{"formula": "TiTa", "sg": "Pmmn", "xc": "DFT (LDA)", "near-Fermi-level density of states (DOS, window half-width ≈ 0.4 eV) [states/eV per atom]": 1.446}
{"formula": "HfTiN", "sg": "P2/m", "xc": "r²SCAN+SOC", "near-Fermi-level density of states (DOS, window half-width ≈ 0.4 eV) [states/eV per atom]": 0.614}
{"formula": "Sc2ZrO", "sg": "P6_3/mmc", "xc": "DFT (r2SCAN)", "near-Fermi-level density of states (DOS, window half-width ≈ 0.4 eV) [states/eV per atom]": 0.879}
{"formula": "AgAuC2O6", "sg": "R-3", "case": "periodic 1/1 multilayer", "xc": "DFT (r2SCAN)", "remark": "doubtful: the average over energy may be far from the value at the Fermi level itself, and can even change the other way", "near-Fermi-level density of states (DOS, window half-width ≈ 0.4 eV) [states/eV per atom]": 0.493}
{"formula": "Pt2B", "sg": "P6_3/mmc", "xc": "vdW-DF3-opt1", "near-Fermi-level density of states (DOS, window half-width ≈ 0.4 eV) [states/eV per atom]": 0.515}
{"formula": "AgAu", "sg": "Pmma", "case": "periodic 1/1 multilayer", "xc": "DFT (r2SCAN)", "near-Fermi-level density of states (DOS, window half-width ≈ 0.4 eV) [states/eV per atom]": 0.270, "modulus of rigidity (Hill average) [GPa]": 29.73, "VRH Young's modulus [GPa]": 82.68, "VRH Poisson's ratio": 0.391, "longitudinal sound velocity vl (polycrystalline) [km s⁻¹]": 3.375, "isotropic aggregate VS [km s⁻¹]": 1.430}
{"formula": "Co2HfGe2", "sg": "I4/mmm", "xc": "DFT (PBEsol)", "near-Fermi-level density of states (DOS, window half-width ≈ 0.4 eV) [states/eV per atom]": 0.673}
{"formula": "Pt6AgAu", "sg": "P4/mmm", "case": "3 + 3 superlattice", "xc": "TM", "near-Fermi-level density of states (DOS, window half-width ≈ 0.4 eV) [states/eV per atom]": 0.988}
{"formula": "ZnHgAs2P2", "sg": "R3m", "case": "2 + 2 superlattice", "xc": "DFT (PBEsol)", "near-Fermi-level density of states (DOS, window half-width ≈ 0.4 eV) [states/eV per atom]": 0.282}
{"formula": "Fe3AlSi2", "sg": "P4/mmm", "xc": "DFT (LDA)", "near-Fermi-level density of states (DOS, window half-width ≈ 0.4 eV) [states/eV per atom]": 0.635}
{"formula": "Ge2AsP", "sg": "Amm2", "case": "periodic 3/3 multilayer", "xc": "SOGGA", "remark": "doubtful: the k-mesh, or the interpolation on it, may be too coarse", "near-Fermi-level density of states (DOS, window half-width ≈ 0.4 eV) [states/eV per atom]": 0.241}
{"formula": "Mg4Y6AlZn", "sg": "P2/c", "case": "periodic 2/2 multilayer", "xc": "DFT (r2SCAN)", "near-Fermi-level density of states (DOS, window half-width ≈ 0.4 eV) [states/eV per atom]": 0.830}